{"formula": "MnSb2F12", "sg": "P-1", "xc": "r2SCAN+U+rVV10", "bipolar splitting [eV]": 0.00}
{"formula": "CoFe4AlO8", "sg": "P-1", "xc": "r2SCAN+U", "bipolar splitting [eV]": 0.00}
{"formula": "Cs2CoMn2S4", "sg": "C222", "xc": "r2SCAN meta-GGA", "bipolar splitting [eV]": 0.00}
{"formula": "MnBr2", "sg": "P-3m1", "xc": "r2SCAN+rVV10", "bipolar splitting [eV]": 0.47}
{"formula": "Tl3FeCl5", "sg": "I4/mcm", "xc": "r2SCAN meta-GGA", "bipolar splitting [eV]": 0.00}
{"formula": "CoCr2Se4", "sg": "Fd-3m", "xc": "r2SCAN meta-GGA", "bipolar splitting [eV]": 0.20}
{"formula": "Fe9Cr3O16", "sg": "C2/m", "xc": "r2SCAN+U", "bipolar splitting [eV]": 0.43}
{"formula": "TlCr3Se5", "sg": "C2/m", "xc": "r2SCAN meta-GGA", "bipolar splitting [eV]": 0.00}
{"formula": "Li2Mn3S4", "sg": "I-42m", "xc": "r2SCAN meta-GGA", "bipolar splitting [eV]": 0.00}
{"formula": "Na2CoSiO4", "sg": "Pc", "xc": "r2SCAN meta-GGA", "bipolar splitting [eV]": 0.00}
{"formula": "HfVF6", "sg": "Fm-3m", "xc": "r2SCAN+rVV10", "bipolar splitting [eV]": 0.00}